Calculated properties

[r2SCAN+rVV10] OH-terminated Si(111) (one OH per surface Si atom), band of the Si-O stretch of OH bonded to Si (mixed with the motion of the slab's own bonds; one mode per cell), in-plane cell area of 1.2 nm² (remark: not checked against measurements; this method's intensities are noisy on Si and Ge, and weak ones by twofold or more; an idealized termination): I_IR per cell (E ⊥ surface) = 350 km/mol
[rev-vdW-DF2] a-SiO2 with 4.1 surface OH sites per nm², band of the torsion of OH bonded to Si (one mode per cell) at the reacting site before the step O-SiHCl2* + H2O → O-SiHCl(OH)* + HCl (earlier: SiHCl3 binds at O-H and loses Cl as HCl), in-plane cell area of 1.5 nm² (remark: not checked against measurements; one small patch, and a learned potential made the glass; less sure, as it couples to atoms that were held): I_IR per cell (E ⊥ surface) = 4.2 km/mol